Simulation summary

Calculations on the Ca-La-Au-Pb compound CaLaAu2Pb2 (P-3m1, No. 164) with MACE-MPA-0 (machine-learned potential) yield an elastic modulus C44 of 22.99 GPa, a VRH Poisson's ratio of 0.298, a speed of sound (longitudinal, polycrystalline) of 2.804 km/s, an aggregate shear-wave velocity V_S of 1.505 km/s and a θ_D^el of 168.4 K.